Computed values

## BaPdH₂ in P4/mbm
DFT-r2SCAN results
calculated electronic band gap: 0.00 eV

## NbZn₂Ga in I4/mmm
DFT-r2SCAN results
net magnetization: 0.00 μB per atom

## CaPtGe in Pnma, wavelength: 633, thickness: 10
DFT-PBEsol results
C*ab: 12
solar absorptance αs (flat surface): 43 %
visible light transmission (VLT) at 10 nm film thickness: 41 %
energy width of the hyperbolic regime: 0.00 eV
reflectance contrast between polarisations at 633 nm: 26 points

## PrRhAs in I4₁md
DFT-PBEsol results
full-QHA αV/3 at 300 K (PBEsol): 9.3 ×10⁻⁶ K⁻¹

## In₂TeSeCl₂ in Cm
DFT-HSE06 results
calculated electronic band gap: 2.27 eV

## Hg₂SnBr₆ in P1̄
r2SCAN+rVV10 results
volume: 29.7 Å³/atom

## CuZn₂AlS₄ in I4̄
DFT-HSE06 results
E_f: -0.97 eV atom⁻¹

## LiAgTe in F-43m
r2SCAN+rVV10 results
mass per unit volume: 5.67 g cm⁻³

## Ba₂Y₅Mg₆ in I4/mmm
DFT-r2SCAN results
volume: 31.9 Å³/atom

## La3Pt8 in P-4m2
DFT-r2SCAN results
volume: 21.1 Å³/atom

## rutile MgF2 in P42/mnm
r2SCAN+rVV10 results
E_f: -3.87 eV atom⁻¹
experiment: formation enthalpy = -1123.4 kJ/mol (298 K)

## Hg2GeSe4 in I-42m
r2SCAN+rVV10 results
net magnetization: 0.00 μB per atom

## Ca₃Co(CN)₃ in P6₃/m, temperature: 300
DFT-r2SCAN results
maximum directional lattice thermal conductivity at 300 K from the Boltzmann transport equation with r2SCAN: 3.03 W m⁻¹ K⁻¹
smallest principal value of the lattice thermal conductivity tensor at 300 K from the Boltzmann transport equation with r²SCAN: 1.53 W m⁻¹ K⁻¹
highest-to-lowest directional ratio of lattice thermal conductivity κl at 300 K obtained by solving the BTE with r2SCAN force constants: 1.99
average lattice thermal conductivity κL at 300 K without isotope scattering (Boltzmann transport equation, r2SCAN): 2.04 W m⁻¹ K⁻¹
r2SCAN average phonon linewidth-to-frequency ratio at 300 K: 4.5 %
off-diagonal share of κ_lat at 300 K with the r2SCAN meta-GGA: 19 %

## ordered K₀.₅Na₀.₅AlTe₂ in P4/mcc
r2SCAN+rVV10 results
static dielectric constant κ: 11.7

## RbLiS in P4/nmm
PBEsol, quasi-harmonic to first order results
PBEsol coefficient of linear thermal expansion (CLTE) at 300 K, averaged over the three axes: 29.6 ×10⁻⁶ K⁻¹
thermodynamic Gruneisen parameter γth from PBEsol at T = 300 K: 1.36

## RaTeI in P4bm
r2SCAN+rVV10 results
calculated electronic band gap: 1.07 eV

## YBe₄Al₄P₈ in P3̄m1
a learned potential, at 300 K with vibrations, on a structure that the potential relaxed and DFT didn't results
mean atomic volume at T = 300 K from a machine-learned force field with lattice vibrations: 17.90 Å³/atom

## BaGe₂As₂ in P4₂mc
DFT-HSE06 results
calculated electronic band gap: 0.70 eV

## Sc₃Ga₅O₁₂ in P2₁
an optimally tuned hybrid (PBE-based, with a spin-orbit correction) results
calculated smallest vertical gap minus fundamental gap at the optimally tuned hybrid level: 0.00 eV

## CsKHfO₃ in I4mm
DFT-HSE06 results
calculated minimum direct band gap: 4.50 eV

## Be(OH)F in R3
r2SCAN+rVV10 results
net magnetization: 0.00 μB per atom

## Hg₃IrF₆ in P3̄1m
optB86b-vdW results
mass per unit volume: 9.26 g cm⁻³
E_compound − E_competing phases: 92 meV atom⁻¹
electronic density of states at the Fermi level N(EF): 0.99 per eV per atom

## rutile TaO2 in P42/mnm
DFT-r2SCAN results
minimum plasma energy over polarizations: 2.98 eV
solar absorptance αs (flat surface): 53 %
−Re(ε)/Im(ε) at a wavelength of 633 nm: 1.06
power reflection coefficient at 633 nm: 36 %
visible light transmission (VLT) at 10 nm film thickness: 88 %
reflectance contrast between polarisations at 633 nm: 81 points

## KTaSeF4 in Cmc21
r2SCAN+rVV10 results
volume: 19.0 Å³/atom